Cu5 Ni2 Pt1(100) [I4/mmm], 9.0 Å film | HSE06 (remark: doubtful: it includes the strain energy of another functional's geometry) | surface energy: 1.70 J/m²
Ag3 Au3 Cu1 [Imm2] | r2SCAN (remark: doubtful: the cell and its end members may not have kept one structure) | energy of mixing from Ag6Cu and Au6Cu in the Immm structure: -50.56 meV/atom
Ni4 W1(101) [I4/m], 11.9 Å film | LDA (remark: doubtful: it includes the strain energy of another functional's geometry) | surface energy: 3.34 J/m²
fergusonite yttrium orthoniobate [C2/c] | HSE06 | computed widest gap near the Fermi level: 5.145 eV | computed gap between filled and empty levels: 5.145 eV [experiment: band gap = 4.1 eV]
La1 Mg1 Ni2 Si2 [P-3m1] | r2SCAN | lattice constant a: 4.096 Å | lattice constant c: 7.001 Å
Ca3 N1 Zn1 [Pm-3m], As_N, 1 in 8 | GAM (remark: doubtful: it includes the strain energy of another functional's geometry) | substitution energy: 0.89 eV
Co6 Ge2 Si1 [P-62m], Zn_Ge, 1 in 6 | PET-OMat-S (machine-learned potential) | substitution energy: 0.63 eV
Zr6SiSb2 [P-62m], (10-10) surface, 13.0 Å film | HSE06 (remark: doubtful: it includes the strain energy of another functional's geometry) | surface energy: 1.62 J/m²
ordered AgGaSe1.5Te0.5 [C2], S_Se (site 1 of 2), 1 in 12 | r2SCAN | lattice constant a: 12.65 Å | lattice constant b: 6.042 Å | lattice constant c: 6.147 Å | mean distance from the doped site to its 4 nearest neighbours: 2.430 Å | change in volume per atom: -0.851 %
Co5 Fe1(101) [P4/mmm], 14.3 Å film | r2SCAN | density of states within about 0.2 eV of the Fermi level: 0.716 states/eV per atom | spin polarisation near the Fermi level: -62.69 % | largest spin moment on one atom: 3.038 μB
Ir3 Rh5(110) [P4/mmm], 3.8 Å film | optB88-vdW | work function: 5.69 eV
Ir4 Rh5(110) [I4/mmm], 11.4 Å film | r2SCAN | work function: 5.46 eV